Computed values

orthorhombic NbO6SbSn2 (space group Pmm2); rev-vdW-DF2; mass density: 5.702 g cm⁻³; average nearest-neighbor distance: 2.040 Å; unit-cell edge length a: 3.901 Å; unit cell dimension b: 7.982 Å; unit cell dimension c: 5.125 Å; ⟨d_NN⟩ (Sn site, 6-fold coordination): 2.546 Å
trigonal C2SiW (space group P3m1), P3m1 order with 12% unlike pairs; r²SCAN; mass density: 8.480 g cm⁻³; average nearest-neighbor distance: 1.946 Å; unit-cell edge length a: 3.110 Å; unit cell dimension c: 22.06 Å
monoclinic GaN6Sc5 (space group P2/m); GGA-PBEsol; mass density: 4.811 g cm⁻³; average nearest-neighbor distance: 2.197 Å; unit-cell edge length a: 5.444 Å; unit cell dimension b: 3.133 Å; unit cell dimension c: 7.660 Å; β (conventional cell): 90.76 deg
trigonal C4Si3Ta (space group P3m1); GGA-PBEsol; mass density: 5.756 g cm⁻³; average nearest-neighbor distance: 1.921 Å; unit-cell edge length a: 3.137 Å; unit cell dimension c: 10.61 Å; ⟨d_NN⟩ (Ta site, 4-fold coordination): 2.064 Å
monoclinic Ir2O8TiW (space group Pm); GGA-PBE; mass density: 9.252 g cm⁻³; average nearest-neighbor distance: 1.957 Å; unit-cell edge length a: 4.671 Å; unit cell dimension b: 3.067 Å; unit cell dimension c: 9.325 Å; β (conventional cell): 90.89 deg
orthorhombic B4ThV (space group Cmmm); r²SCAN; mass density: 8.243 g cm⁻³; average nearest-neighbor distance: 2.028 Å; unit-cell edge length a: 7.462 Å; unit cell dimension b: 9.594 Å; unit cell dimension c: 3.672 Å; ⟨d_NN⟩ (V site, 11-fold coordination): 2.382 Å
trigonal Ag2Au3Cd3Pd4 (space group P-3m1); r²SCAN; mass density: 12.70 g cm⁻³; average nearest-neighbor distance: 2.775 Å; unit-cell edge length a: 4.594 Å; unit cell dimension c: 11.23 Å; Cd-site bond distance averaged over the first neighbor shell: 2.958 Å
hexagonal AgMnP (space group P-62m); GGA-PBE (remark: not the ground state); mass density: 6.538 g cm⁻³; average nearest-neighbor distance: 2.548 Å; unit-cell edge length a: 6.707 Å; unit cell dimension c: 3.790 Å; ⟨d_NN⟩ (Ag site, 4-fold coordination): 2.548 Å